First-principles data

Calculations on scandium niobium oxide (ScNbO₄) (P-4m2) (with the lattice vectors of YNbO₄) with GGA-PBE (remark: doubtful) yield an electron effective mass m* of 0.64 m_e. With r²SCAN+D3(BJ), we obtain for Cd2 Cl3 Ge2 P3 (C2/m) a density of electronic states g(E) within roughly 0.2 eV on either side of the Fermi level of 0.278 states/eV per atom. With PW91, we obtain for ordered Ba₀.₅Ca₀.₅TiO₃ (Pm) a computed Eg (direct) of 2.399 eV. With GGA-PBE, we obtain for cobalt nickel silicide (CoNiSi₄) (R-3m) ([11-20] axis strained uniaxially by +0.75%) a lattice parameter a of 3.803 angstrom, a cell parameter along the c axis of 18.65 angstrom, a crystal density of 4.879 g/cm^3, a nearest-neighbor distance averaged over all atoms of 2.311 angstrom, a distance from nickel to the closest atom in its first coordination shell of 2.343 angstrom and a d_max from Ni to its first coordination shell of 2.369 angstrom. Calculations on Ag2Cu2Al (R3m) (+2.4% uniaxial strain along [0001]) with BLYP yield an average volume per atom of 16.3 Å3/atom. Calculations on O3 Si1 Zn1 (C2/m) with GLLB-SC (remark: doubtful) yield a hole effective mass mh* harmonically averaged over directions of 1.494 m_e. Calculations on C1 Cr2 Mo4 N1 (P-3m1) with TPSS (remark: doubtful: it includes the strain energy of another functional's geometry) yield a heat of formation of 0.20 eV per atom. With GGA-PBE, we obtain for yttrium tantalum oxide (YTaO₄) (P-4m2) (pressure: 4.5 GPa) a computed VBM–CBM gap of 2.35 eV. Experiment gives YTaO4 (phase not stated) an optical gap of 5.1 eV (undoped, absorption and luminescence spectra). Calculations on Cr2WMoN4 (Cm) (+2.4% biaxial strain in the (100) plane, other dimensions held) with GGA-PBE yield a computed VBM–CBM gap of 0.00 eV. Calculations on half-Heusler LuNiBi (with the lattice vectors of MgNiBi) with GGA-PBE yield a lowest zone-centre optic mode frequency (negative when imaginary) of 140.4 cm^-1. Calculations on ordered In₀.₇₅Al₀.₂₅Sb₀.₅P₀.₅ (Amm2) with PET-OMat-S+D3(BJ) (machine-learned potential) (remark: without LO-TO splitting) yield a highest optical phonon frequency at Γ of 363 cm^-1. Calculations on Bi1 Ge1 Sb1 Se4 (I-4m2) with WC yield an average volume per atom of 26.9 Å3/atom. Calculations on Au2Se3 (Fdd2) with GGA-PBE yield a heat of formation of 0.00 eV per atom. With r²SCAN, we obtain for RhCu₅Al₆ intermetallic (Pmmm) (remark: doubtful: the k-mesh, or the interpolation on it, may be too coarse) a lattice parameter a of 2.994 angstrom, a unit-cell edge length b of 6.004 angstrom and a cell parameter along the c axis of 8.655 angstrom. Calculations on As1 In2 N1 (R3m) with LDA yield a density of electronic states g(E) within roughly 0.2 eV on either side of the Fermi level of 0.147 states/eV per atom. Calculations on LaLuAl2O6 (P4/mmm) (on the lattice of LaScAl2O6) with GGA-PBE yield a nearest-neighbor distance averaged over all atoms of 2.002 angstrom and a Lu-site bond length averaged over the 12 nearest neighbours of 2.601 angstrom. With GGA-PBE, we obtain for Rb4SeS4 (P-43m) (+4.5% shear strain between [110] and [001]) a nearest-neighbor distance averaged over all atoms of 2.832 angstrom, a distance from selenium to the closest atom in its first coordination shell of 2.413 angstrom and a d_max from Se to its first coordination shell of 2.449 angstrom. With GGA-PBEsol, we obtain for strontium manganese aluminum oxide (Sr₂MnAlO₆) (P4/mmm) (with the lattice vectors of Sr₂MnFeO₆) a density of electronic states g(E) within roughly 0.2 eV on either side of the Fermi level of 0.571 states/eV per atom, a spin polarisation in the vicinity of the Fermi level of 61.66 % and a maximum atom-resolved spin moment of 2.134 μB. Calculations on ruthenium cobalt iridium silicide (RuCoIrSi₆) (I4mm) with GGA-PBEsol yield an average volume per atom of 14.1 Å3/atom. With GW (G₀W₀@PBE), we obtain for Sn3PtS6Se2 (Cm) a computed VBM–CBM gap of 1.27 eV. Calculations on MgGeN2 (P3m1) (+2% biaxial strain in the (0001) plane, other dimensions held) with GGA-PBEsol yield a nearest-neighbor distance averaged over all atoms of 1.894 angstrom, a distance from germanium to the closest atom in its first coordination shell of 1.768 angstrom and a d_max from Ge to its first coordination shell of 2.028 angstrom. With PET-OMat-S (machine-learned potential), we obtain for Hg3SeTe2 (Imm2) a heat of formation of -0.17 eV per atom. With LDA, we obtain for a sheet of tin sulfide (SnS) an ionization potential (IP) of 4.81 eV. Calculations on palladium selenide (Pd₇Se₂) (P2₁/c) ((010) in-plane biaxial strain of -3.6%, no out-of-plane cell relaxation) with GGA-PBEsol yield a computed VBM–CBM gap of 0.00 eV.